First-principles data

Formula	Symmetry	Functional	Remark	Energy of mixing from Ba4SbSe2Br and Pb4SbSe2Br in the I4/mmm structure [meV/atom]
Ba3PbSbSe2Br	Immm	PBEsol	doubtful: the cell and its end members may not have kept one structure	8.471